Computed values

- F-terminated Si(100)-(2×1) (one F per dimer atom), Cl atom (in CH3AlCl; bonded to Al) of reacted AlMe2Cl (split into CH3AlClF (with F from the slab, on F) and CH3 (on Si)), surface coverage 0.85 nm⁻²: r2SCAN ΔSCF on r2SCAN+rVV10 geometries (remark: not checked against measurements; other products may be lower) core-level Cl 2p3/2 binding-energy shift (relative to Cl bonded to Al in gaseous AlMe2Cl) -0.41 eV, initial-state part of the Cl 2p3/2 shift (relative to Cl bonded to Al in gaseous AlMe2Cl) 1.32 eV, final-state (screening) part of the Cl 2p3/2 shift (relative to Cl bonded to Al in gaseous AlMe2Cl) -1.73 eV
- neutral Ga atom interacting with a neutral As atom in vacuum, lowest-energy spin-unrestricted solution found: scalar-relativistic LDA (remark: unlike r2SCAN's) net number of unpaired electrons at 0.5 Å 0.00
- bond-breaking step that turns adsorbed CHNH2 into adsorbed CHNH plus hydrogen adatom on Al/Co-terminated CoAl(110): rev-vdW-DF2 (remark: this method missed its lab check) activation energy from the adsorbed reactant 0.81 eV
- F-terminated m-HfO2(-111) (18.3 F nm⁻²), ligand transfer F* + SOCl2 → Cl* + SOFCl, which hands Cl to a top Hf atom (originally bonded to 5 F and 3 O), 1.31 nm² surface cell: rev-vdW-DF2//r2SCAN+rVV10 (remark: not checked against measurements; the starting site has a lower form; the surface is metastable, as it has a lower form) adsorption energy before reaction (negative if bound) -0.48 eV
- (10-10) 180° domain wall in wurtzite GaN, zigzag IDB*, +3% biaxial strain in the c-plane: HSE06 on r2SCAN+rVV10 geometries (remark: not checked against measurements; small changes of the gap are unreliable) computed E_gap (of a single domain, on the supercell's k-mesh) 2.80 eV, computed E_gap (with the walls, on the supercell's k-mesh) 2.77 eV, ΔE_VBM relative to a single domain 0.04 eV, ΔEc relative to a single domain 0.00 eV
- otherwise Cl-covered Si(001)-2×1, reaction C2H2(g) → C2H2* (addition to dangling bonds; one C atom bonds to each site) at the two atoms of one dimer (bare Ge and bare Ge), 2.36 nm² cell: r2SCAN+rVV10 zero-point vibrational energy (ZPVE) correction to the barrier height, measured from the adsorbed state -0.02 eV, ΔZPE of the transition state relative to the separated reactants 0.02 eV, zero-point energy correction to the adsorption energy before reaction 0.04 eV, zero-point correction to ΔE_rxn, from the separated reactants to the product 0.13 eV
- amorphous In-Ga-Zn oxide (In:Ga:Zn = 4:2:3), O atom (bonded to 3 In and 1 Zn; 2.71 Å from the defect) at interstitial H (charge -1; as a hydroxyl; nearest metals Zn at 2.5 Å, In at 2.5 Å, In at 2.5 Å, In at 2.7 Å and Zn at 2.9 Å): r2SCAN (remark: not checked against measurements; a learned potential made the glass; it may ionize in a larger cell; metals trap two of the electrons, and in HSE06 such forms are almost never as stable as charge +1; without the cell's charged background, about 0.2 eV higher per unit of positive charge; with the core hole its sign may differ) initial-state O 1s core-level shift (CLS) from the mean O binding energy in the defect-free film -0.08 eV, ΔEB(O 1s, initial state) with respect to the same site in the defect-free cell -0.09 eV
- conversion of Ta(NH3)Cl4* to Ta(HCl)(NH2)Cl3* on N-terminated ε-TaN(10-11): harmonic transition-state theory on rev-vdW-DF2 (remark: this method missed its lab check on barriers; only an estimate, as no saddle converged; further bonds break past the saddle) base-10 logarithm of the forward reaction rate constant in s⁻¹ at 200 °C -4.1, base-10 logarithm of the forward reaction rate constant in s⁻¹ at 300 °C -0.9, base-10 logarithm of the forward reaction rate constant in s⁻¹ at 400 °C 1.4, log10(k_−1/s⁻¹), reverse step, T = 300 °C 6.2
- the reaction C2H2* → CHC* + H* on Si-terminated IrSi(011) (axes b < a < c): optB88-vdW//rev-vdW-DF2 (remark: not checked against measurements) reaction energy at infinite separation of the adsorbed species 0.71 eV
- an isolated pair of neutral As and Xe atoms, lowest electronic state found, spin-unrestricted: scalar-relativistic r2SCAN total spin squared ⟨S²⟩ at an interatomic distance of 3.5 Å 3.75, total spin squared ⟨S²⟩ at an interatomic distance of 3.75 Å 3.75
- amorphous InGaZnO_x (In/Ga/Zn molar ratio 2/1/2), In atom (bonded to 5 O; 3.00 Å from the defect) at interstitial H (charge -1; as H on metal; nearest metals In at 1.8 Å, Zn at 1.8 Å, In at 3.0 Å, Zn at 3.1 Å and Zn at 3.2 Å): LAK on r2SCAN geometries (remark: such values missed their lab check, which had only other elements; a learned potential made the glass; usually not the lowest form at this charge) C_Q(¹¹⁵In) -179 MHz
- SiC (space group P63mc), interstitial Li at the stacking fault (4,1) on (0001), 4H polytype, Zhdanov numbers counted towards the Si face, charge +1: PBEsol on rescaled r2SCAN geometries (VASP) (remark: not checked against measurements; uncertain by about 0.005 eV from the potential step across the fault) ΔE_seg (most stable site in or adjacent to the polar fault vs. the side where the guest is lower in energy, < 0 if bound) 0.009 eV
- t-zirconium dioxide, iridium incorporated on the zirconium sublattice: DD-RSH-CAM (remark: spin-orbit coupling matters here, and is left out; less sure for a partly filled d or f shell) (6+/2+) thermodynamic transition level above the valence band edge 1.90 eV, (6+/2+) thermodynamic transition level below the conduction band edge 4.77 eV, (2+/+) thermodynamic transition level above the valence band edge 2.22 eV, (2+/+) thermodynamic transition level below the conduction band edge 4.45 eV, (+/0) thermodynamic transition level above the valence band edge 2.65 eV, donor ionization energy (+/0) 4.02 eV
- wurtzite CoO(0001) with 5.7 bridging OH per nm² (a model of cobalt's native oxide), reaction O-H* + HfCl4 → O-HfCl3* + HCl, 1.40 nm² cell, gas at 10 Pa: transition-state theory on HSE06-D3(BJ)//r2SCAN+rVV10 (remark: r2SCAN+rVV10 missed its lab check on sticking probabilities; includes a rearrangement of the surface; other bonds change too; the products lie above the transition state; the saddle covers only an earlier part of the step; the saddle covers only part of the step; with estimated vibrations) log10 of the net rate per site in s⁻¹ at 150 °C, ignoring competing reactions 0.8, log10 of the net rate per site in s⁻¹ at 250 °C, ignoring competing reactions 3.3, log10 of the net rate per site in s⁻¹ at 350 °C, ignoring competing reactions 4.0, log10 of the net rate per site in s⁻¹ at 450 °C, ignoring competing reactions 4.0
- HNO3 adsorbed on hydroxylated α-cristobalite SiO2(101) with 4.9 single Si–OH groups per nm², molecularly adsorbed at 0.61 per nm²: HSE06-D3//r2SCAN+rVV10 (remark: the same calculation in r2SCAN+rVV10 missed its lab check) adsorption energy E_ads (negative = exothermic) -0.71 eV
- Dy-doped wurtzite GaN with Dy on 16.7% of cation sites, zero stress, one Ga40Dy8N48 special quasirandom structure (SQS): HSE06 (remark: this method missed its lab check; 4f levels left out) computed E_gap (counting any defect levels) 3.10 eV